Simulation summary

K2SnSeTe (P21/m), Bi on the Te site (Bi_Te), 25% Bi substitution / r2SCAN+rVV10 (remark: doubtful) / net μ_spin per cell 0.977 Bohr magnetons / highest spin magnetic moment among all atomic sites 0.146 Bohr magnetons
MgZn2SSe2 (Imm2), As on the Se site (As_Se) (next to 4 Zn), substituted fraction x = 1/10 / r2SCAN+D4 (remark: doubtful: it includes the strain energy of another functional's geometry) / energy of substitution 2.4 eV
U2Ir2Sn (P4/mbm), (100) surface, 3.8 Å film / PBEsol+SOC / E_vac − E_F 3.6 eV
(0001) BaMn3As3 surface (P63/m), 4.1 Å thick film / r2SCAN (remark: doubtful) / IP 4.7 eV
Mg3ZnO4 (P-43m), Cl substituting for O, 1 in 16 / r2SCAN / lattice constant a 4.632 angstrom / mean dopant–neighbour distance over the 4 closest atoms 2.406 angstrom / relative variation of the volume per atom 5.144 %
(010) Au3GaSn surface (P21/m), 6.3 Å thick film / r2SCAN / ⟨d_NN⟩ 2.624 angstrom / film thickness (nucleus to nucleus) 5.044 angstrom / minimum distance between any two atoms 2.472 angstrom
In2SSeTe (Cm), atomically thin sheet, number of layers: 1 / TASK (remark: doubtful) / electron affinity χ 4.7 eV
FePt5 (P-62m), (10-10) surface, 16.5 Å film / PBEsol / surface energy per unit area 2.4 J/m²
BaV2F6 (P-31m), (10-11) surface, 14.3 Å film / HSE06 (remark: not the ground state) / surface energy per unit area 0.5 J/m²
TiTa2NbC3 (R3m) / r2SCAN / D(E) averaged from about 0.4 eV below to about 0.4 eV above E_F 0.455 states/eV per atom
RuPt3, (110) surface slab, t_film ≈ 10 Å, surface ∥ parent {100}_cubic / PBEsol / lattice constant a 3.866 angstrom / cell length b 7.805 angstrom / ⟨d_NN⟩ 2.638 angstrom / z_max − z_min of the atomic positions 7.662 angstrom
BeZnS2 (I-42d) / HSE06 / lattice constant a 5.161 angstrom / lattice constant c 10.12 angstrom / density 3.414 g cm⁻³ / ⟨d_NN⟩ 2.170 angstrom / minimum distance between any two atoms 2.115 angstrom